DFT results

bare TiN(100) versus amorphous SiO2 with 4.1 OH per nm², initial uptake of (2,4-dimethylpentadienyl)(ethylcyclopentadienyl)ruthenium after the inhibitor butanethiol (100 Pa; a full layer wherever it stays), precursor at 10 Pa
functional: transition-state theory on rev-vdW-DF2//r2SCAN+rVV10 (no better than guessing on published processes)
remark: this method missed its lab check on sticking probabilities; first steps on ideal surfaces, not a film's selectivity; one patch of a glass that a learned potential made; the limits are for a further step that takes 1 s or no time; the slab has a lower form; this approach missed its lab check on selectivity; uptake on SiO2 is rough; uptake on TiN(100) is rough
lower limit of lg(r_TiN(100)/r_SiO2) at 150 °C: -95.9
log10 of the TiN(100)/SiO2 uptake rate ratio, upper limit, at 150 °C: -86.5